Computed values

NaY(PO4)F in C2/m, Zr on Y's site
functional: r2SCAN with HSE06 band edges
number of unpaired spins in charge state +1: 0.00
number of unpaired spins in charge state 0: 1
number of unpaired spins in charge state -1: 2

calcium hafnium oxide (Ca2Hf3O8) in C2/m, no. 12, (31-1)-oriented surface, terminated by O over O and HfO, from the bulk band edges
functional: r2SCAN meta-GGA
E_vac − E_CBM: 2.12 eV

(10-10)-oriented La3NiWO6S3 surface in P63/m, no. 176, terminated by 2 O over La and, on the other side, terminated by S over S and La
functional: r2SCAN meta-GGA
mean surface excess energy per unit area: 1.10 J m⁻²
directionally averaged mean tensile surface stress f: 0.3 N/m

MgAl2O4 spinel in Fd-3m, O vacancy
functional: r2SCAN with HSE06 band edges
remark: further charges may be stable
number of unpaired spins in charge state +2: 0.00
number of unpaired spins in charge state +1: 1
number of unpaired spins in charge state 0: 0.00